Computed values

| compound | space group | case | experimental value | method | calculated VBM–CBM gap [eV] |
|---|---|---|---|---|---|
| vacancy-ordered double perovskite Cs2HfBr6 | Fm-3m | - | - | HSE06 | 4.3 |
| YAg2In2 | I4/mmm, #139 | - | - | LDA | 0.0 |
| ordered Hf0.5Zr0.5S1.75Se0.25 | P3m1, #156 | uniaxial [0001] strain of +1% | - | HSE12 | 1.4 |
| A15 Ta3Au | - | biaxial ε_∥ = -2%, (111) plane | unstrained Ta3Au (A15, Pm-3n): band gap = 0 eV (a metal, no gap) | LDA | 0.0 |